Calculated properties

* reaction of ZrCl4 with PH3 to form Zr(PH2)Cl3 and HCl in the gas phase: ωB97X-D3(BJ) entropy of activation at 298 K and 1 bar (singlet pathway, from separated reactants) -127.7 J/(mol K), zero-point vibrational energy contribution to the enthalpy of activation from separated reactants along the singlet path -4.0 kJ mol⁻¹
* gas-phase abstraction Sc(Me-amd)3 + CH3 → Sc(CH3NC(CH2)NCH3)(Me-amd)2 + CH4, Me-amd: N,N'-dimethylacetamidinate: ωB97X-D3(BJ) internuclear separation of the reacting C–H bond in the first reactant 1.10 Å, C-H Mayer BO (reacting bond, reactant 1) 0.94, Sc partial charge in the first reactant (Hirshfeld scheme) 0.50 e, Hirshfeld charge of the reaction-site C atom in the first reactant -0.10 e
* clean bixbyite In2O3(111) surface, O atom (bonded to O and In of the surface) of adsorbed atomic O, surface coverage 0.56 nm⁻²: PBEsol ΔSCF on r2SCAN+rVV10 geometries (remark: not checked against measurements; a bond of the surface opens) ΔBE(O 1s) vs. gas-phase H2O (reference O bonded to 2 H) -4.00 eV
* amorphous In-Ga oxide (In:Ga = 3:1), O atom (bonded to 3 In; 3.63 Å from the defect) at an O vacancy holding two H (charge +2; as one H on metal and a hydroxyl; the missing O was bonded to 3 In and 1 Ga; nearest metals In at 2.1 Å, Ga at 2.2 Å, In at 2.2 Å, In at 2.5 Å and In at 3.4 Å): DFT-r2SCAN (remark: not checked against measurements; a learned potential made the glass; without the cell's charged background, about 0.2 eV higher per unit of positive charge; with the core hole its sign may differ) ΔE_B(O 1s, initial state) with respect to the pristine-film O average -0.31 eV, O 1s binding energy shift in the initial-state approximation, relative to the same atom without the defect 0.01 eV
* O vacancy with added NH near the interface of Al2SiO5 on GaN(0001), a-Al2SiO5/GaN(0001) Ga-face, interface 1, 0.8 Å into the a-Al2SiO5: DFT-HSE06 (remark: one site in one model) total spin magnetic moment (q = 0) 0.00 μ_B
* α-cristobalite SiO2(101) with 4.9 single silanols per nm², band of the Si-O stretch of O bonded to Hf and Si (mixed with the Hf-O stretch of O bonded to Hf and Si; motion of the slab's own bonds; one mode per cell) at the reacting site after the step O-HfCl3* + glycol → O-HfCl2(OCH2CH2OH)* + HCl (earlier: HfCl4 binds at O-H and loses Cl as HCl), 1.6 nm² cell: r2SCAN+rVV10 (remark: the product may have lower forms) average length of the stretching bonds 1.613 Å, Cartesian interatomic force constant along the bond 24.8 eV/Å², relative weight of the specified vibration in the band 48 %
* post-abstraction complex for In(CH3)3 + NH2 → In(CH2)(CH3)2 + NH3 (gas phase), doublet state: PBE0-D3(BJ)//ωB97X-D3(BJ) (remark: not checked against measurements) 298 K enthalpy referenced to the isolated reactants -86.3 kJ mol⁻¹
* monoclinic ZrO2 [P21/c], Cl-Si pair (Cl_O–Si_Zr), charge 0, spin 1/2, on the O site with 3 Zr at a mean 2.09 Å, about C1 symmetry, nucleus: Cl with 1 Si at 2.35 Å, 2 Zr at 2.54 Å and 1 O at 2.70 Å, part of the defect, 2.54 Å from the atom with the most spin: DD-PBE0 on HSE06 geometries (remark: this charge is never the stable one; the isotropic part lacks core polarization) Fermi contact term for ³⁵Cl 0.47 MHz, anisotropic HFCC b for ³⁵Cl (A∥ = a_iso + 2b) 0.64 MHz
* amorphous gallium-zinc oxide (1:5 Ga:Zn), O atom (of a hydroxyl; neighbours Ga at 1.90 Å (which has 4 O), Zn at 2.19 Å (4 O), Zn at 2.41 Å (4 O); H at 0.991 Å; 0.99 Å from the defect) at interstitial H (charge +1; as a hydroxyl; nearest metals Zn at 2.4 Å, Ga at 2.5 Å, Zn at 2.6 Å, Zn at 2.6 Å and Zn at 2.8 Å), smeared by 1 eV, energy axis anchored to the peak position measured for ZnO: LAK with a full core hole on r2SCAN geometries (remark: not checked against measurements; a learned potential made the glass; includes a lasting rearrangement of the glass) absolute height of the 1st of 2 peaks in the oxygen K-edge absorption spectrum 1.14 Mb, oxygen K-edge photoabsorption cross section at peak 2 of 2 0.40 Mb
* the product complex of the gas-phase silylation Hf(N(CH3)2)3Cp + SiH4 → Hf(N(CH3)2)2(SiH3)Cp + HN(CH3)2, singlet: r2SCAN-D4//ωB97X-D3(BJ) (remark: not checked against measurements) 298 K enthalpy referenced to the isolated reactants 43.4 kJ mol⁻¹
* Be_Pd in a-Pd80Si20, averaged over sites: RPBE on r2SCAN geometries (remark: the same calculation in r2SCAN missed its lab check; a learned potential made the glass; some hops differ from the host atom's; only 2 sites gave a value; sites were chosen for an easy hop of the host's atom) activation energy of the vacancy hop relative to that of Pd itself (difference in barriers minus vacancy binding) 0.09 eV
* Sn-alloyed polar Pca2₁ HfO2 with Sn on 6.25% of cation sites, Hf30Sn2O64 SQS (one configuration), (111) film strained biaxially by 0%, collective polarization reversal, anions crossing the cation planes, Pbcm-mediated: DFT-PBEsol (remark: the same calculation in r2SCAN+rVV10 missed its lab check; real films switch at far lower fields) intrinsic switching field from the maximum slope of the energy path, forward 17.5 MV/cm, intrinsic coercive field from the maximum slope of the switching path, backward 17.8 MV/cm